When Al2TbGe2 (P-3m1) is calculated with r2SCAN meta-GGA, the worst-axis ρ$_{0λ}$ is 90.3 ×10⁻¹⁶ Ω m². We ran r2SCAN meta-GGA on tetragonal In$_{3}$Ni$_{12}$Fe (No. 123) and found that its worst-axis ρ$_{0λ}$ is 21.0 ×10⁻¹⁶ Ω m² and its current spin polarisation P is 47 %. We ran r2SCAN meta-GGA on tetragonal PdCu$_{4}$S$_{4}$ (No. 121) and found that its worst-axis ρ$_{0λ}$ is 35.2 ×10⁻¹⁶ Ω m². We ran r2SCAN meta-GGA on LaPt4In4 (P63/mmc) and found that its worst-axis ρ$_{0λ}$ is 36.6 ×10⁻¹⁶ Ω m². When tetragonal Ga$_{2}$Cu$_{2}$PdNiZr$_{2}$ (No. 115) is calculated with r2SCAN meta-GGA, the worst-axis ρ$_{0λ}$ is 20.5 ×10⁻¹⁶ Ω m². When monoclinic Y$_{5}$Te$_{5}$S$_{2}$ (No. 12) is calculated with r2SCAN+rVV10, the worst-axis ρ$_{0λ}$ is 222 ×10⁻¹⁶ Ω m². When orthorhombic GaSr$_{2}$Si$_{3}$ (No. 69) is calculated with r2SCAN meta-GGA, the worst-axis ρ$_{0λ}$ is 32.9 ×10⁻¹⁶ Ω m². When tetragonal Cu$_{2}$Zr$_{3}$ (No. 139) is calculated with r2SCAN meta-GGA, the worst-axis ρ$_{0λ}$ is 27.3 ×10⁻¹⁶ Ω m².